Calculated properties

Task: estimate the HSE06 result for interstitial H near the interface of SiO2 on Si(111) (0.1 Å into the amorphous SiO2 from interface 1, bonded to 2 Si at charge +1, bonded to 1 Si at charge -1) (remark: one site in one model; a metastable level; this method missed its lab check).
Answer: trap energy ET − EV for the 0/-1 transition, with respect to the a-SiO2 valence band 4.21 eV and trap depth below the conduction band of amorphous SiO2, 0/-1 transition 3.26 eV

Task: estimate the HSE06 result for the lutetium-silicon pair (LuHf–SiHf) in baddeleyite-type HfO2 (charge 0, spin 1/2, about C1 symmetry, nucleus: Lu with 7 O at 2.13 to 2.85 Å, part of the defect, 4.64 Å from the atom with the most spin) (remark: a lower, rearranged state exists; the isotropic part lacks core polarization).
Answer: Fermi contact hyperfine coupling of ¹⁷⁵Lu 7.49 MHz and anisotropic ¹⁷⁵Lu hyperfine constant b (A∥ = a + 2b) 2.91 MHz

Q: What does HSE06 ΔSCF give for a Si atom (bonded to 1 H at 1.48 Å, 2 N at 1.64 to 1.71 Å and 1 O at 1.77 Å; 2.3 Å from the defect's centre; 3.7 Å into the amorphous Si2N2O from the interface) at an N vacancy (charge +1; 2.7 Å into the amorphous Si2N2O from the interface) in a stack of Si2N2O on Si(001) (remark: atoms' shifts narrowly missed their lab check; one small model of the interface; atoms move off their sites; the frozen core made Si's shifts 12% too large in test molecules; includes this model's interface dipole)?
A: The Si 2p core-level binding-energy shift ΔEB from the average peak position inside the pristine silicon is 3.43 eV.

Q: What does r2SCAN give for Si3≡C• adatom over a second-layer C near the polar-face nitrided SiO2/4H-SiC interface (0.5 Å into the amorphous SiO2 from interface 1, the Si face, (0001), of 4H-SiC against nitrided SiO2, total charge -1, reaction: C-H + H in a bond of the channel → bare C + H2) (remark: one path at one site in one model; the bonds that change differ from those named; a lower spin state wasn't relaxed; the same calculation in HSE06 missed its lab check)?
A: The energy of the initial state relative to the neutral dangling bond alone, H2 in the gas and an electron at the conduction edge of 4H-SiC is -3.70 eV, the energy of the transition state relative to the neutral dangling bond alone, H2 in the gas and an electron at the conduction edge of 4H-SiC is 0.65 eV and the energy of the final state relative to the neutral dangling bond alone, H2 in the gas and an electron at the conduction edge of 4H-SiC is -0.28 eV.

Q: What does r2SCAN give for an O atom (bonded to 1 In, 1 Ga and 2 Zn; 3.54 Å from the defect) at an O vacancy (charge 0; the missing O was bonded to 3 In and 1 Ga; nearest metals In at 1.5 Å, Ga at 1.8 Å, In at 2.3 Å, In at 2.4 Å and Zn at 3.0 Å) in a-In–Ga–Zn–O with cation ratio In:Ga:Zn = 3:1:2 (remark: such values missed their lab check; a learned potential made the glass; it may ionize in a larger cell)?
A: The ¹⁷O C_Q is -2.13 MHz and the electric field gradient asymmetry parameter is 0.58.

Q: What does r2SCAN+rVV10 on r2SCAN geometries give for an extra Ag atom in hydrogenated amorphous silicon carbonitride (SiCN:H) with 39% H (charge +1, mean over cells) (remark: not checked against measurements; the glass is a bond-switching model)?
A: The activation barrier for moving 10 Å from the ground-state site is 1.18 eV.

Task: estimate the PBEsol result for the band of the symmetric Hf-N stretch of N bonded to two C and Hf (mixed with the rock of CH3 bonded to N; symmetric N-C stretch of CH3 bonded to N; one mode per cell) at the reacting site after the step Si-H* + Hf(NMe2)4 → Si-Hf(NMe2)3* + HNMe2 on H-terminated Si0.5Ge0.5(100)-(2×1) (one H per dimer atom) (lateral cell size 1.2 nm²) (remark: one random arrangement of the alloy; the product may have lower forms).
Answer: vibrational frequency in the harmonic approximation 521 1/cm

Q: What does PBEsol ΔSCF on r2SCAN+rVV10 geometries give for a C atom (bonded to 3 H and Ga; one of 3 alike) of intact adsorbed GaMe3 on hydroxylated anatase TiO2(001), with 4.7 terminal OH per nm² (coverage 0.78 per nm²) (remark: not checked against measurements; the real surface's full reconstruction is left out)?
A: The ΔBE(C 1s) vs. C bonded to 3 H and Ga in GaMe3(g) is -1.06 eV.

Q: What does PW6B95-D3(BJ)//ωB97X-D3(BJ) give for the reactant-complex minimum on the gas-phase potential energy surface for the oxidative addition IrCl(CO)2 + CH3CH2I → Ir(C2H5)ClI(CO)2 (total electron spin 0) (remark: not checked against measurements)?
A: The H_rel (298 K, separated reactants as zero) is -98.5 kJ/mol.

Task: estimate the HISS result for interstitial Cu near the interface of amorphous SiO2 on amorphous InGaZnO4 (0.2 Å into the amorphous InGaZnO4 from interface 2, bonded to 4 O at charge +3, bonded to 2 O at charge +1) (remark: one site in one model; the glass itself may hold the carrier; not converged with the cell's size).
Answer: trap energy ET − EV for the +2/+1 transition, with respect to the a-InGaZnO4 valence band 2.65 eV

Q: What does HSE06 give for the nitrogen-sulfur pair (NO–SO) in α-quartz SiO2 in P3_221, no. 154 (charge 0, spin 1/2, about C1 symmetry, nucleus: O with 2 Si at 1.61 to 1.62 Å, 3.12 Å from the atom with the most spin)?
A: The isotropic part of the ¹⁷O hyperfine tensor is -2.88 MHz, the axial component of the ¹⁷O hyperfine tensor, (A∥ − A_iso)/2 is -1.13 MHz, the nuclear quadrupole coupling constant of ¹⁷O is -5.47 MHz, the asymmetry parameter η is 0.24, the Voronoi spin population of the atom is 0.007 electrons and the net p-electron spin within the atom's projector augmented-wave sphere is 0.004 electrons.

Task: estimate the HSE06 on r2SCAN geometries result for the As vacancy at the Ga core of the sessile vacancy-type Frank partial in GaAs in F-43m, no. 216 (partial with b = 1/3⟨111⟩ bounding a (111) stacking fault, ξ ∥ ⟨110⟩, lowest-energy core of those found, 1 defect per 16.0 Å of line length) (remark: not checked against measurements; includes the potential of a charged line, which depends on the cell).
Answer: core-site defect level (+1/-1) above bulk Ev 0.23 eV

Task: estimate the r2SCAN result for a Zn atom (neighbours O at 1.94, 1.99, 2.08 and 2.17 Å; H at 1.85 Å; nearest metal In at 3.08 Å; 1.85 Å from the defect) at interstitial H (charge -1; as H on metal; nearest metals Zn at 1.8 Å, In at 1.9 Å, Ga at 2.6 Å, Ga at 3.0 Å and In at 3.0 Å) in amorphous In-Ga-Zn oxide (In:Ga:Zn = 3:2:1) (remark: not checked against measurements; a learned potential made the glass; usually not the lowest form at this charge; without the cell's charged background, about 0.2 eV higher per unit of positive charge; with the core hole its sign may differ).
Answer: initial-state ΔBE(Zn 1s) vs. the Zn mean in the defect-free film 0.05 eV and ΔEB(Zn 1s, initial state) with respect to the same site in the defect-free cell -0.12 eV

Q: What does PBEsol give for Cu diffusion along the coincidence interface of Ru(0001) with Al-terminated α-Al2O3(0001) (matched at 3:1 surface cells, rotated by 30°, Al2O3 strained by -1.6% and -1.6%) (remark: the same calculation in r2SCAN missed its lab check; an idealized interface; the cell's two interfaces act on each other across the thin layer)?
A: The relative energy of substitutional Cu, referenced to the most stable Cu state there is 0.00 eV, the energy of substitutional Cu paired with an Ru-site vacancy, relative to the lowest-energy Cu state there is 1.20 eV and the energy of interstitial or interstitialcy Cu above the most favourable Cu configuration there is 2.71 eV.

Task: estimate the HSE06 on r2SCAN+rVV10 geometries result for germanium and titanium co-doped Hf0.5Zr0.5O2, monoclinic P21/c polymorph, 6.25% and 6.25% of cation sites respectively (fully relaxed, single Hf14Zr14Ge2Ti2O64 SQS) (remark: not checked against measurements).
Answer: energy of the highest filled state with respect to the polar Pca2_1 phase's, with the anions as the alignment reference 0.07 eV and conduction band minimum relative to that of the polar Pca21 phase (aligned at the anions) 0.06 eV

Task: estimate the r2SCAN result for gallium and vanadium co-doped HfO2, monoclinic P21/c polymorph, 9.38% and 9.38% of cation sites respectively (fully relaxed, single Hf26Ga3V3O64 SQS).
Answer: one third of the trace of the static dielectric tensor at fixed strain 20.9, smallest principal static relative permittivity, strain-clamped 16.2, second-largest principal static permittivity at constant strain 22.0 and maximum principal static dielectric constant, strain-clamped 24.6